First-principles data

compound; case; theory; remark; result
intermediate in the aqueous cleavage of the Si-H bond of SiH-H on an edge of a ten-atom cage cut from silicon and capped with H, as on a (100) face (a cluster model of silicon) by HF; "3 further explicit waters, etchant at 1 mol/L, associative path; at this point: adduct"; ωB97M-V/SMD//B3LYP-D4; -; "Wiberg bond index of the Si–H bond to the leaving group 0.91; net atomic charge of the silicon centre from intrinsic atomic orbitals 0.57 e; IAO charge on the leaving H -0.15 e; Wiberg bond index (WBI) for the new Si-F bond 0.29"
intermediate in the aqueous cleavage of the Si-H bond of Si(GeH3)2(SiH3)-H (a cluster model of SiGe) by F⁻; "3 further explicit waters, etchant at 1 mol/L, associative path; at this point: adduct"; ωB97M-V/SMD//B3LYP-D4; -; "Wiberg bond index of the Si–H bond to the leaving group 0.91; net atomic charge of the silicon centre from intrinsic atomic orbitals 0.41 e; IAO charge on the leaving H -0.14 e; Wiberg bond index (WBI) for the new Si-F bond 0.27"
second transition state in the aqueous oxidation of the Si-H bond of Si(OH)2F-H by peracetic acid; "3 further explicit waters, etchant at 1 mol/L, multistep oxidation; at this point: H-O forms, Si-H breaks and O-O breaks"; ωB97M-V/SMD//B3LYP-D4; probably too high, as this functional overestimates saddles with a long O-O bond; "Wiberg bond index of the Si–H bond to the leaving group 0.55; net atomic charge of the silicon centre from intrinsic atomic orbitals 1.77 e; IAO charge on the leaving H -0.13 e"
second transition state in the aqueous oxidation of the Si-H bond of Si(OSiH3)(SiH3)2-H (a cluster model of silicon's native oxide) by peracetic acid; "3 further explicit waters, etchant at 1 mol/L, multistep oxidation; at this point: H-O forms, Si-H breaks, O-O breaks and H transfer"; ωB97M-V/SMD//B3LYP-D4; -; "Wiberg bond index of the Si–H bond to the leaving group 0.61; net atomic charge of the silicon centre from intrinsic atomic orbitals 0.81 e; IAO charge on the leaving H -0.20 e"
the second transition state in the aqueous cleavage of the Si-H bond of SiH(SiH3)2-H (a cluster model of silicon) by water; "4 further explicit waters, in pure water, associative path; at this point: Si-H breaks and 2 H transfers"; ωB97M-V/SMD//B3LYP-D4; -; "Wiberg bond index of the Si–H bond to the leaving group 0.53; net atomic charge of the silicon centre from intrinsic atomic orbitals 0.50 e; IAO charge on the leaving H -0.32 e"
third intermediate in the aqueous cleavage of the Si-H bond of Si(GeH3)F2-H (a cluster model of SiGe) by F⁻; "3 further explicit waters, etchant at 1 mol/L, associative path; at this point: adduct"; ωB97M-V/SMD//B3LYP-D4; -; "Wiberg bond index of the Si–H bond to the leaving group 0.78; net atomic charge of the silicon centre from intrinsic atomic orbitals 1.44 e; IAO charge on the leaving H -0.29 e; Wiberg bond index (WBI) for the new Si-O bond 0.32"
first intermediate in the aqueous cleavage of the Si-H bond of Si(OSiH3)3-H (a cluster model of silicon's native oxide) by HF2⁻; "3 further explicit waters, etchant at 1 mol/L, associative path; at this point: adduct"; ωB97M-V/SMD//B3LYP-D4; -; "Wiberg bond index of the Si–H bond to the leaving group 0.78; net atomic charge of the silicon centre from intrinsic atomic orbitals 1.60 e; IAO charge on the leaving H -0.28 e; Wiberg bond index (WBI) for the new Si-F bond 0.49"
second intermediate in the aqueous oxidation of the Si-H bond of Si(GeH3)(SiH3)(OH)-H (a cluster model of SiGe) by peracetic acid; "3 further explicit waters, etchant at 1 mol/L, multistep oxidation; at this point: adduct"; ωB97M-V/SMD//B3LYP-D4; -; "Wiberg bond index of the Si–H bond to the leaving group 0.92; net atomic charge of the silicon centre from intrinsic atomic orbitals 0.65 e; IAO charge on the leaving H -0.14 e"
the intermediate in the aqueous oxidation of the Si-H bond of Si(OSiH3)(SiH3)(OH)-H (a cluster model of silicon with oxygen) by HO2⁻; "3 further explicit waters, etchant at 1 mol/L, multistep oxidation; at this point: adduct"; ωB97M-V/SMD//B3LYP-D4; -; "Wiberg bond index of the Si–H bond to the leaving group 0.82; net atomic charge of the silicon centre from intrinsic atomic orbitals 1.23 e; IAO charge on the leaving H -0.23 e"
the first transition state in the aqueous oxidation of the Si-H bond of SiH(GeH3)2-H (a cluster model of SiGe) by H2O2; "3 further explicit waters, etchant at 1 mol/L, multistep oxidation; at this point: Si-O forms and 2 H transfers"; ωB97M-V/SMD//B3LYP-D4; -; "Wiberg bond index of the Si–H bond to the leaving group 0.91; net atomic charge of the silicon centre from intrinsic atomic orbitals 0.54 e; IAO charge on the leaving H -0.17 e; Wiberg index for the partially formed Si-O bond 0.33"
intermediate in the aqueous cleavage of the Si-H bond of Si(SiH3)3-H (a cluster model of silicon) by F⁻ with NH4⁺; "3 further explicit waters, etchant at 1 mol/L, its parts already together, associative path; at this point: adduct"; ωB97M-V/SMD//B3LYP-D4; -; "Wiberg bond index of the Si–H bond to the leaving group 0.91; net atomic charge of the silicon centre from intrinsic atomic orbitals 0.34 e; IAO charge on the leaving H -0.14 e; Wiberg bond index (WBI) for the new Si-F bond 0.25"
second transition state in the aqueous cleavage of the Si-H bond of Si(BH3⁻)(SiH3)(OH)-H (a cluster model of silicon with boron) by OH⁻; "3 further explicit waters, etchant at 1 mol/L, associative path; at this point: Si-H breaks"; ωB97M-V/SMD//B3LYP-D4; continuum solvation is poor at so high a charge; "Wiberg bond index of the Si–H bond to the leaving group 0.26; net atomic charge of the silicon centre from intrinsic atomic orbitals 1.07 e; IAO charge on the leaving H -0.47 e"
the first transition state in the aqueous oxidation of the Si-H bond of Si(SiH3)2F-H (a cluster model of silicon) by peracetic acid; "3 further explicit waters, etchant at 1 mol/L, multistep oxidation; at this point: Si-O forms and 2 H transfers"; ωB97M-V/SMD//B3LYP-D4; -; "Wiberg bond index of the Si–H bond to the leaving group 0.89; net atomic charge of the silicon centre from intrinsic atomic orbitals 0.76 e; IAO charge on the leaving H -0.17 e; Wiberg index for the partially formed Si-O bond 0.36"
SiH3-H dissolved in H2O; pre-attack state, target bond denoted by the dash; ωB97M-V/SMD//B3LYP-D4; -; "Wiberg bond index of the Si–H bond to the leaving group 0.97; net atomic charge of the silicon centre from intrinsic atomic orbitals 0.59 e; IAO charge on the leaving H -0.15 e; orbital energy of the HOMO -12.002 eV; E_LUMO (possibly a diffuse state) 1.336 eV"
the first intermediate in the aqueous cleavage of the Si-H bond of SiH(SiH3)2-H (a cluster model of silicon) by OH⁻; "4 further explicit waters, etchant at 1 mol/L, associative path; at this point: adduct"; ωB97M-V/SMD//B3LYP-D4; -; "Wiberg bond index of the Si–H bond to the leaving group 0.73; net atomic charge of the silicon centre from intrinsic atomic orbitals 0.40 e; IAO charge on the leaving H -0.29 e; Wiberg bond index (WBI) for the new Si-O bond 0.35"
first transition state in the aqueous cleavage of the Si-H bond of Si(OH)-H on an edge of a ten-atom cage cut from silicon and capped with H, as on a (100) face (a cluster model of silicon) by HF2⁻; "3 further explicit waters, etchant at 1 mol/L, associative path; at this point: Si-F forms and 2 H transfers"; ωB97M-V/SMD//B3LYP-D4; -; "Wiberg bond index of the Si–H bond to the leaving group 0.82; net atomic charge of the silicon centre from intrinsic atomic orbitals 0.79 e; IAO charge on the leaving H -0.24 e; Wiberg index for the partially formed Si-F bond 0.18"
the first transition state in the aqueous cleavage of the Si-H bond of Si(OSiH3)3-H (a cluster model of silicon's native oxide) by OH⁻ with N(CH3)4⁺; "3 further explicit waters, etchant at 1 mol/L, its parts already together, associative path; at this point: Si-O forms"; ωB97M-V/SMD//B3LYP-D4; -; "Wiberg bond index of the Si–H bond to the leaving group 0.84; net atomic charge of the silicon centre from intrinsic atomic orbitals 1.65 e; IAO charge on the leaving H -0.20 e; Wiberg index for the partially formed Si-O bond 0.13"
the first intermediate in the aqueous cleavage of the Si-H bond of Si(SiH3)(PH2)(OH)-H (a cluster model of silicon with phosphorus) by F⁻; "3 further explicit waters, etchant at 1 mol/L, associative path; at this point: adduct"; ωB97M-V/SMD//B3LYP-D4; -; "Wiberg bond index of the Si–H bond to the leaving group 0.86; net atomic charge of the silicon centre from intrinsic atomic orbitals 1.02 e; IAO charge on the leaving H -0.20 e; Wiberg bond index (WBI) for the new Si-F bond 0.38"
intermediate in the aqueous cleavage of the Si-H bond of Si(SiH3)(CH3)(OH)-H (a cluster model of silicon with carbon) by HF; "3 further explicit waters, etchant at 1 mol/L, associative path; at this point: adduct"; ωB97M-V/SMD//B3LYP-D4; -; "Wiberg bond index of the Si–H bond to the leaving group 0.89; net atomic charge of the silicon centre from intrinsic atomic orbitals 1.10 e; IAO charge on the leaving H -0.20 e; Wiberg bond index (WBI) for the new Si-F bond 0.32"
first transition state in the aqueous oxidation of the Si-H bond of Si(SiH3)3-H (a cluster model of silicon) by H2O2 with F⁻; "3 further explicit waters, etchant at 1 mol/L, its parts already together, multistep oxidation; at this point: Si-F forms"; ωB97M-V/SMD//B3LYP-D4; -; "Wiberg bond index of the Si–H bond to the leaving group 0.91; net atomic charge of the silicon centre from intrinsic atomic orbitals 0.22 e; IAO charge on the leaving H -0.14 e; Wiberg index for the partially formed Si-F bond 0.15"
first transition state in the aqueous cleavage of the Si-H bond of Si(SiH3)3-H (a cluster model of silicon) by HO2⁻ (keeping its O-O bond); "3 further explicit waters, etchant at 1 mol/L, associative path; at this point: Si-O forms"; ωB97M-V/SMD//B3LYP-D4; -; "Wiberg bond index of the Si–H bond to the leaving group 0.82; net atomic charge of the silicon centre from intrinsic atomic orbitals 0.12 e; IAO charge on the leaving H -0.22 e; Wiberg index for the partially formed Si-O bond 0.17"
first transition state in the aqueous cleavage of the Si-H bond of SiH(SiH3)2-H (a cluster model of silicon) by water (helped by HF); "3 further explicit waters, etchant at 1 mol/L, associative path; at this point: Si-O forms and H transfer"; ωB97M-V/SMD//B3LYP-D4; -; "Wiberg bond index of the Si–H bond to the leaving group 0.68; net atomic charge of the silicon centre from intrinsic atomic orbitals 0.39 e; IAO charge on the leaving H -0.28 e; Wiberg index for the partially formed Si-O bond 0.29"
first transition state in the aqueous oxidation of the Si-H bond of Si(GeH3)2(OH)-H (a cluster model of SiGe) by HO2⁻; "3 further explicit waters, etchant at 1 mol/L, multistep oxidation; at this point: Si-O forms"; ωB97M-V/SMD//B3LYP-D4; -; "Wiberg bond index of the Si–H bond to the leaving group 0.85; net atomic charge of the silicon centre from intrinsic atomic orbitals 0.81 e; IAO charge on the leaving H -0.21 e; Wiberg index for the partially formed Si-O bond 0.16"
intermediate in the aqueous cleavage of the Si-H bond of Si(OH)F2-H by F⁻; "3 further explicit waters, etchant at 1 mol/L, associative path; at this point: adduct"; ωB97M-V/SMD//B3LYP-D4; -; "Wiberg bond index of the Si–H bond to the leaving group 0.81; net atomic charge of the silicon centre from intrinsic atomic orbitals 1.76 e; IAO charge on the leaving H -0.27 e"